Calculated properties

compound  space group  case  functional  remark  result
TiGe  P6_3/mmc  -  GGA-PBE  -  density of electronic states g(E) within roughly 0.2 eV on either side of the Fermi level 0.288 states/eV per atom; mean Fermi speed 3.053 10⁵ m/s
CdRhPtBi  F-43m  -  GGA-PBE  -  density of electronic states g(E) within roughly 0.2 eV on either side of the Fermi level 0.899 states/eV per atom; mean Fermi speed 3.478 10⁵ m/s
ScNbMnCo  P4mm  on the lattice of ScVMnCo  GGA-PBE  doubtful  density of electronic states g(E) within roughly 0.2 eV on either side of the Fermi level 0.402 states/eV per atom
MoVS4  -  atomically thin sheet, +0.8% uniaxial strain in its plane, at right angles to a shortest lattice vector  GGA-PBEsol  -  density of electronic states g(E) within roughly 0.2 eV on either side of the Fermi level 0.526 states/eV per atom; energy difference ΔE with respect to the unstrained lattice 0.597 meV per atom; uniaxial stress (tension positive) 0.857 N/m
Pt2Pb7Sn  Cm  -  GGA-PBEsol  doubtful: the k-mesh, or the interpolation on it, may be too coarse  density of electronic states g(E) within roughly 0.2 eV on either side of the Fermi level 0.533 states/eV per atom
LiAu2  P6/mmm  -  GGA-PBE  -  density of electronic states g(E) within roughly 0.2 eV on either side of the Fermi level 0.267 states/eV per atom; mean Fermi speed 11.62 10⁵ m/s
Li2TaOsO6  R3  -  PW91  -  density of electronic states g(E) within roughly 0.2 eV on either side of the Fermi level 0.277 states/eV per atom; degree of spin polarisation around E_F 33.46 %; highest spin magnetic moment among all atomic sites 1.700 μB
MoTiS4  Cmmm  on the lattice of MoZrS4  r²SCAN  -  density of electronic states g(E) within roughly 0.2 eV on either side of the Fermi level 0.814 states/eV per atom
InTe3  R3m  -  GGA-PBEsol  -  density of electronic states g(E) within roughly 0.2 eV on either side of the Fermi level 0.611 states/eV per atom; mean Fermi speed 5.674 10⁵ m/s
NbTi3C2Si2  Pmm2  +0.5% biaxial strain in the (010) plane  r2SCAN+rVV10  -  density of electronic states g(E) within roughly 0.2 eV on either side of the Fermi level 0.603 states/eV per atom
silver aluminium telluride (AgAlTe2)  R3m  on the lattice of AgGaTe2  r²SCAN  -  density of electronic states g(E) within roughly 0.2 eV on either side of the Fermi level 0.341 states/eV per atom; mean Fermi speed 6.523 10⁵ m/s
TaNb3Se6  Pm  +2% biaxial strain in the (001) plane  r²SCAN  -  density of electronic states g(E) within roughly 0.2 eV on either side of the Fermi level 0.436 states/eV per atom